Calculated properties

compound	system	theory	remark	result
a free-standing (010) film of 6 cation layers cut from polar orthorhombic (Pca21) ZrO2	polar axis c, bare	r²SCAN+rVV10	the same calculation in HSE06 missed its lab check; the k-mesh can miss a band edge	ionisation energy I from bulk E$_v$ (mean of top and bottom faces) 7.66 eV
a free-standing (100) film of 4 cation layers cut from polar orthorhombic (Pca21) Hf0.5Zr0.5O2	polar axis c, Hf and Zr in alternate planes, in-plane lattice relaxed, with areas as cut, bare, faces named by its polarization as cut	r²SCAN+rVV10	not checked against measurements; the film left that phase as it relaxed, and what it became depends on the search; the k-mesh can miss a band edge	ionization energy at the positive polar face 8.47 eV; ionization potential of the negatively polarized surface 8.47 eV; electron affinity χ of the positively poled surface 3.88 eV; χ (P⁻ surface) 3.88 eV; calculated band gap (counting any surface states) 4.6 eV
unsupported (001) nanosheet comprising 6 cationic layers of m-HfO$_2$ (P21/c)	NH-for-O exchange at a coverage of 1 per 26 Å² on each surface	one-shot HSE06 on r²SCAN+rVV10 orbitals and geometries	this method missed its lab check; sensitive to the arrangement of H; the k-mesh can miss a band edge	ionisation energy I from bulk E$_v$ (mean of top and bottom faces) 7.50 eV
8-cation-layer α-Al$_2$O$_3$(11$\bar{2}$0) slab (corundum, R$\bar{3}$c) in vacuum	Miller indices referred to a 4.8 × 4.8 × 13.0 Å cell, clean surface	r²SCAN+rVV10	not checked against measurements; the k-mesh can miss a band edge	two-surface average ionization energy (IE) 7.27 eV; χ (mean of both faces) 3.22 eV; calculated band gap (counting any surface states) 4.0 eV